First-principles data

With rev-vdW-DF2, we obtain for YNb2Ru3 (P4/mmm) a formation energy of -0.30 eV per atom. With DFT-PBEsol, we obtain for LaZn<sub>3</sub>Al (I4mm) a volume of 19.2 Å³ per atom. Calculations on Sn<sub>3</sub>Ge<sub>5</sub> (P-4m2) (-0.75% (110) biaxial strain) with DFT-PBEsol yield a lowest optical phonon at the zone centre (negative if imaginary) of 45.25 cm⁻¹. Calculations on CaNi2PdZn2 (P-3m1) with HSE03 yield an elastic constant C33 of 86.17 GPa, an elastic constant C44 of 23.39 GPa, a Poisson's ratio (Hill average) of 0.313, a longitudinal speed of sound in a polycrystal of 4.282 km/s, a transverse speed of sound in a polycrystal of 2.234 km/s and an elastic Debye temperature of 293.7 K.